Q: What does r2SCAN+rVV10 give for P42/nmc-phase Hf0.5Zr0.5O2 with 3.12% Sr cation substitution, charge-compensated by vacancies on 1.56% of O sites, plus uncompensated vacancies on another 1.56% of O sites (fully relaxed, single Zr16Hf15SrO62 SQS) (remark: the tetragonal cell is distorted, and is tetragonal only on average)?
A: The mean Born dynamical charge of Sr is 2.60 e, the mean Born dynamical charge of Hf is 5.30 e, the mean Born dynamical charge of Zr is 5.23 e and the mean Born dynamical charge of O is -2.67 e.